Calculated properties

Formula  Space group  Case  Theory  Remark  Result
rhombohedral YOF  R-3m  Er on Y's site  DD-RSH-CAM  this charge state isn't settled  shortest Er–O bond length, q = +3 2.18 Å; displacement of Er from the lattice site in charge state +3 0.25 Å; shortest Er–F bond length, q = +2 2.15 Å; displacement of Er from the lattice site in charge state +2 0.23 Å
tetragonal PbTiO3  P4mm  erbium substitutional on lead  r2SCAN meta-GGA  -  shortest Er–O bond length, q = 0 2.30 Å; displacement of Er from the lattice site in charge state 0 0.23 Å